Calculations on triclinic Mg$_3$ZnCd$_2$S$_4$Se$_2$ (P1) with PBEsol yield an electron effective mass of 0.19 electron masses. Calculations on tetragonal CrRePt$_6$ (P4/mmm) with r2SCAN yield a density of states within about 0.2 eV of the Fermi level of 0.789 states/eV per atom, a spin polarisation near the Fermi level of 36.53 % and a largest spin moment on one atom of 3.513 μB. With GFN1-xTB (tight binding), we obtain for laitakarite (Bi$_4$Se$_3$) (under uniaxial strain of +2.4% in the [0001] direction, other dimensions fixed) an energy relative to the unstrained cell of 4.063 meV/atom and a uniaxial stress, positive in tension of 1.865 GPa. With rigid-ion Morse (force field), we obtain for BaNiO2 (Cmcm, No. 63) (biaxial ε∥ = +2.4%, (100) plane) (remark: doubtful: it relaxed to a cell whose proportions differ from the given one's by over 8%) an energy relative to the unstrained cell of 7.367 meV/atom and a mean in-plane stress, positive in tension of 2.730 GPa.